Computed values

Li5Br4Cl (P3m1)
functional: r²SCAN
energy above hull (E_hull): 5 meV/atom
E_coh: 3.25 eV/atom
crystal density: 2.69 g cm⁻³

Ca8MgN4 (I4/m)
functional: r²SCAN
N atomic magnetic moment μ(N): 0.03 Bohr magnetons

Ti3NiPd3 (C2/m)
functional: r²SCAN
intraband plasma frequency: 2.23 eV
v_F,rms: 1.92 ×10⁵ m/s
product of resistivity and mean free path: 20.8 ×10⁻¹⁶ Ω m²
minimum plasma frequency: 2.05 eV
largest intraband plasma frequency: 2.48 eV
resistivity–mean free path product along the best axis: 17.8 ×10⁻¹⁶ Ω m²

FrRb2F3 (Immm)
functional: HSE
calculated E_g: 6.69 eV

C24H28N4O14 (P1)
functional: r²SCAN+rVV10
effective mass of holes at 15° to the a-axis: 8.7 m_e
hole mass 16° off the (010) normal: 12 m_e

YMgAu4Ga2 (R-3m)
functional: r²SCAN
density of states at the Fermi level: 0.33 per eV per atom

TiCrIr6 (P-6m2)
functional: r²SCAN
calculated E_g: 0.00 eV

Eu2ZnNiO6 (P21/c)
functional: r²SCAN+U
m*_h (20° off [101]): 6.3 m_e
hole mass along the b-axis: 11 m_e
m*_h (15° off [10−1]): 14 m_e

Sr4Mg3Ag (P4/mmm)
functional: r²SCAN
imaginary part of the interband dielectric function at 3 eV: 5.2
imaginary part of the interband dielectric function at 5 eV: 1.9

TaAl2 (Cmcm)
functional: r²SCAN
mean imaginary part of the interband dielectric function from 800 to 2500 nm: 26

Lu2In (P63/mmc)
functional: r²SCAN
R(450 nm): 45 %
R(550 nm): 49 %
R(633 nm): 62 %
R(650 nm): 62 %

HoCu4In (F-43m)
functional: r²SCAN
optical dielectric constant (real part, 633 nm): -21
imaginary part of the dielectric function at 633 nm: 40